{"compound": "Langmuir–Hinshelwood step RuCl4* + AlH3* → AlH3Cl* + RuCl3* on Ru(0001)", "method": "r²SCAN+rVV10//rev-vdW-DF2", "remark": "the same calculation in rev-vdW-DF2 missed its lab check; the saddle is only one stage's, and another may be higher; DFT didn't follow the whole path", "transition-state energy relative to the separately adsorbed reactants [eV]": 0.44}
{"compound": "reaction BH3* + I* → BH2* + HI* on the Mo(321) surface", "method": "r²SCAN+rVV10//rev-vdW-DF2", "remark": "the same calculation in rev-vdW-DF2 missed its lab check", "transition-state energy relative to the separately adsorbed reactants [eV]": 2.80}
{"compound": "reaction CH2CHCCH2* + O* → CH2CHCCH* + OH* on the Rh(211) surface", "method": "r²SCAN+rVV10//rev-vdW-DF2", "remark": "the same calculation in rev-vdW-DF2 missed its lab check; the slab's lower magnetic state isn't used", "transition-state energy relative to the separately adsorbed reactants [eV]": 0.94}
{"compound": "the reaction Rh(CH3CH(CH2)CH3)(CO)2* + H* → Rh(CO)2* + CH3CH(CH3)CH3* on Al/Rh-terminated RhAl(110)", "method": "r²SCAN+rVV10//rev-vdW-DF2", "remark": "the same calculation in rev-vdW-DF2 missed its lab check", "transition-state energy relative to the separately adsorbed reactants [eV]": 0.70}
{"compound": "reaction Ti(N(CH3)2)3(Cp)* + H* → Ti(N(CH3)2)2(Cp)* + HN(CH3)2* on Si-terminated C54-TiSi2(111)", "method": "r²SCAN+rVV10//rev-vdW-DF2", "remark": "the same calculation in rev-vdW-DF2 missed its lab check; the saddle is only one stage's, and another may be higher; DFT didn't follow the whole path", "transition-state energy relative to the separately adsorbed reactants [eV]": 0.92}
{"compound": "reaction CH3CN* + O* → CH2CN* + OH* on the W(110) surface", "method": "RPBE//rev-vdW-DF2", "transition-state energy relative to the separately adsorbed reactants [eV]": 2.01}
{"compound": "AlH3F* + RuF4* -> RuHF4* + AlH2F* on Al-terminated RuAl (100)", "method": "optB88-vdW//rev-vdW-DF2", "remark": "the same calculation in rev-vdW-DF2 missed its lab check; the barrier may be too low, as DFT didn't follow the whole path", "transition-state energy relative to the separately adsorbed reactants [eV]": 1.64}
{"compound": "*TaNF3 + *H → *TaNF2 + *HF step over N-terminated ε-phase TaN(10-11)", "method": "RPBE//rev-vdW-DF2", "remark": "freeing the products takes more than this barrier; probably too high; only an estimate, as no saddle converged; a reactant or product has no intact minimum", "transition-state energy relative to the separately adsorbed reactants [eV]": 2.50}